{"formula": "TiPd7", "sg": "I4/mmm", "case": "(100) surface, 5.8 Å film", "xc": "r2SCAN meta-GGA", "surface formation energy [J m⁻²]": 1.9}
{"formula": "tetragonal SrCa2Pd2(100)", "sg": "P4/mbm", "case": "film 3.9 angstroms in thickness", "xc": "TM", "remark": "doubtful: it includes the strain energy of another functional's geometry", "surface formation energy [J m⁻²]": 0.8}
{"formula": "orthorhombic Ga3NAsSb(100)", "sg": "Imm2", "case": "film 11.2 angstroms in thickness", "xc": "r2SCAN meta-GGA", "surface formation energy [J m⁻²]": 0.3}
{"formula": "tetragonal Co3Ni2Si5(110)", "sg": "P4/mmm", "case": "film 5.9 angstroms in thickness", "xc": "HISS", "remark": "doubtful: it includes the strain energy of another functional's geometry", "surface formation energy [J m⁻²]": 0.9}
{"formula": "rhombohedral Hf2WTiC4(11-20)", "sg": "R3m", "case": "film 6.3 angstroms in thickness", "xc": "DFT-LDA", "remark": "doubtful: it includes the strain energy of another functional's geometry", "surface formation energy [J m⁻²]": 3.7}
{"formula": "trigonal Fe2Co3Ga(10-10)", "sg": "P-3m1", "case": "film 10.3 angstroms in thickness", "xc": "r2SCAN meta-GGA", "surface formation energy [J m⁻²]": 2.6}
{"formula": "La3Pd", "sg": "Pnma", "case": "(100) surface, 10.8 Å film", "xc": "rev-vdW-DF2", "remark": "doubtful: it includes the strain energy of another functional's geometry", "surface formation energy [J m⁻²]": 1.0}
{"formula": "hexagonal Y3PdAl3Si2(10-10)", "sg": "P-62m", "case": "film 17.8 angstroms in thickness", "xc": "DFT-LDA", "remark": "doubtful: it includes the strain energy of another functional's geometry", "surface formation energy [J m⁻²]": 1.5}
{"formula": "hexagonal Na3Ba3PBi2(10-10)", "sg": "P-62m", "case": "film 14.5 angstroms in thickness", "xc": "r2SCAN meta-GGA", "surface formation energy [J m⁻²]": 0.6}
{"formula": "MgScZr", "sg": "I4mm", "case": "(110) surface, 11.3 Å film", "xc": "PET-OMat-S (machine-learned potential)", "surface formation energy [J m⁻²]": 1.2}
{"formula": "In3Ga4Ge2", "sg": "P-62m", "case": "(10-10) surface, 6.3 Å film", "xc": "GGA-PBEsol", "surface formation energy [J m⁻²]": 0.5}
{"formula": "orthorhombic KAgF3(100)", "sg": "Pnma", "case": "film 6.2 angstroms in thickness", "xc": "HSE06 hybrid DFT", "remark": "doubtful: it includes the strain energy of another functional's geometry", "surface formation energy [J m⁻²]": 0.1}
{"formula": "orthorhombic AgCu9(110)", "sg": "Pmmm", "case": "film 8.3 angstroms in thickness", "xc": "MACE-MPA-0 (machine-learned potential)", "surface formation energy [J m⁻²]": 1.1}
{"formula": "monoclinic CsBiN(110)", "sg": "C2/m", "case": "film 9.2 angstroms in thickness", "xc": "r2SCAN+SOC", "surface formation energy [J m⁻²]": 0.2}
{"formula": "orthorhombic BaCaHgBi2(010)", "sg": "Cmc21", "case": "film 9.3 angstroms in thickness", "xc": "vdW-DF-cx", "remark": "doubtful: it includes the strain energy of another functional's geometry", "surface formation energy [J m⁻²]": 0.6}
{"formula": "tetragonal BaAg2Zn2(100)", "sg": "I4/mmm", "case": "film 4.7 angstroms in thickness", "xc": "r2SCAN meta-GGA", "surface formation energy [J m⁻²]": 0.7}
{"formula": "double perovskite Ca2AlTaO6(010)", "case": "film 8.1 angstroms in thickness", "xc": "GGA-PBEsol", "surface formation energy [J m⁻²]": 1.6}
{"formula": "tetragonal SrMgGaGe2(100)", "sg": "I-4m2", "case": "film 8.6 angstroms in thickness", "xc": "r2SCAN meta-GGA", "remark": "doubtful: it includes the strain energy of another functional's geometry", "surface formation energy [J m⁻²]": 0.8}
{"formula": "V3Mo4", "sg": "I4/mmm", "case": "(100) surface, 7.6 Å film", "xc": "r2SCAN meta-GGA", "surface formation energy [J m⁻²]": 3.3}
{"formula": "tetragonal Hf3Cu(110)", "sg": "P4/mmm", "case": "film 11.0 angstroms in thickness", "xc": "PET-OMat-S (machine-learned potential)", "surface formation energy [J m⁻²]": 1.7}
{"formula": "orthorhombic Rb2AgNbS4(100)", "sg": "Fddd", "case": "film 5.8 angstroms in thickness", "xc": "HSE06 hybrid DFT", "remark": "doubtful: it includes the strain energy of another functional's geometry", "surface formation energy [J m⁻²]": 0.9}
{"formula": "hexagonal SrMgGa4(11-20)", "sg": "P-6m2", "case": "film 4.4 angstroms in thickness", "xc": "HSE06 hybrid DFT", "remark": "doubtful: it includes the strain energy of another functional's geometry", "surface formation energy [J m⁻²]": 0.7}
{"formula": "Pd3Al", "sg": "I4/mcm", "case": "(101) surface, 6.7 Å film", "xc": "EAM (force field)", "remark": "doubtful", "surface formation energy [J m⁻²]": 1.4}
{"formula": "monoclinic La4N2O3(010)", "sg": "C2/m", "case": "film 3.7 angstroms in thickness", "xc": "GGA-PBEsol", "surface formation energy [J m⁻²]": 0.8}
{"formula": "monoclinic LiSbS(010)", "sg": "P21/m", "case": "film 6.5 angstroms in thickness", "xc": "N12", "remark": "doubtful: the cells may differ in a second way, such as a distortion that only some of them made, so their differences needn't come from the stated change", "surface formation energy [J m⁻²]": 0.4}
{"formula": "rhombohedral Co2PdNi2(10-11)", "sg": "R-3m", "case": "film 6.6 angstroms in thickness", "xc": "r2SCAN+rVV10", "remark": "doubtful: it includes the strain energy of another functional's geometry", "surface formation energy [J m⁻²]": 2.5}
{"formula": "tetragonal Pb3Sn2S3Se2(110)", "sg": "I4mm", "case": "film 11.8 angstroms in thickness", "xc": "r2SCAN meta-GGA", "surface formation energy [J m⁻²]": 0.1}
{"formula": "BaPtGa", "sg": "P213", "case": "(001) surface, 3.4 Å film", "xc": "r2SCAN+rVV10+SOC", "remark": "doubtful: it includes the strain energy of another functional's geometry", "surface formation energy [J m⁻²]": 1.0}
{"formula": "tetragonal ordered Ta0.625Nb0.375(110)", "sg": "P4/mmm", "case": "film 9.3 angstroms in thickness", "xc": "r2SCAN meta-GGA", "surface formation energy [J m⁻²]": 2.4}
{"formula": "Be2Zn3Se5", "sg": "R3m", "case": "(11-20) surface, 7.7 Å film", "xc": "DFT-LDA", "remark": "doubtful: it includes the strain energy of another functional's geometry", "surface formation energy [J m⁻²]": 0.5}
{"formula": "orthorhombic Ti4Fe2As3(010)", "sg": "Amm2", "case": "film 11.1 angstroms in thickness", "xc": "r2SCAN meta-GGA", "remark": "doubtful", "surface formation energy [J m⁻²]": 1.7}
{"formula": "rocksalt PbTe(110)", "case": "film 9.1 angstroms in thickness", "xc": "DFT-LDA", "remark": "doubtful: it includes the strain energy of another functional's geometry", "surface formation energy [J m⁻²]": 0.4}